Task: estimate the HSE06 on r²SCAN geometries result for a Zn atom (neighbours O at 1.91, 1.93 and 2.00 Å; nearest metal Zn at 2.78 Å; 2.27 Å from the defect) at an O vacancy holding one H (charge 0; as H on metal; the missing O was bonded to 1 In and 2 Zn; nearest metals Zn at 1.6 Å, In at 2.1 Å, Zn at 2.3 Å, In at 2.9 Å and Zn at 3.4 Å) in a-In-Zn-O (cation ratio In:Zn = 1:1) (remark: a learned potential made the glass; this form is never the stable one in HSE06).
Answer: local s spin magnetization inside the PAW sphere 0.024 electrons, p component of the local spin magnetization in the PAW sphere 0.037 electrons and nd↑ − nd↓ in the atom's PAW sphere 0.014 electrons

Q: What does r2SCAN give for an O atom (neighbours Ga at 1.83 Å (which has 3 O), In at 2.10 Å (6 O), In at 2.45 Å (6 O); 2.99 Å from the defect) at an O vacancy (charge +1; the missing O was bonded to 1 In and 2 Ga; nearest metals Ga at 1.6 Å, In at 2.1 Å, Ga at 2.8 Å, In at 3.4 Å and Ga at 3.5 Å) in amorphous In-Ga oxide (In:Ga = 1:1) (remark: a learned potential made the glass)?
A: The local s spin magnetization inside the PAW sphere is 0.004 electrons and the p component of the local spin magnetization in the PAW sphere is 0.079 electrons.

Task: estimate the HSE06 on r²SCAN geometries result for an H atom (neighbours Zn at 1.65 Å (which has 4 O), In at 1.85 Å (4 O); nearest O at 2.57 and 2.69 Å) at an O vacancy with one H 2.4 Å away (charge 0; as H on metal; the missing O was bonded to 2 In and 1 Zn; the metals nearest to the vacant site are In at 1.8 Å, Zn at 1.8 Å, In at 2.4 Å, In at 3.1 Å and Zn at 3.7 Å) in a-In-Zn-O (cation ratio In:Zn = 1:2) (remark: a learned potential made the glass; this form is never the stable one in HSE06).
Answer: local s spin magnetization inside the PAW sphere 0.004 electrons

Q: What does r2SCAN give for an In atom (neighbours O at 2.05, 2.18, 2.20 and 2.31 Å; nearest metal Zn at 3.04 Å; 1.93 Å from the defect) with the most spin in its sphere at an O vacancy with one H 2.4 Å away (charge 0; as H on metal; the missing O was bonded to 2 In and 1 Zn; the metals nearest to the vacant site are In at 1.9 Å, In at 2.3 Å, Zn at 2.4 Å, In at 3.2 Å and Zn at 3.3 Å) in low-density amorphous InGaZnO4 (5.53 g/cm³) (remark: a learned potential made the glass; this form is never the stable one in HSE06)?
A: The local s spin magnetization inside the PAW sphere is 0.150 electrons, the p component of the local spin magnetization in the PAW sphere is 0.100 electrons and the nd↑ − nd↓ in the atom's PAW sphere is 0.003 electrons.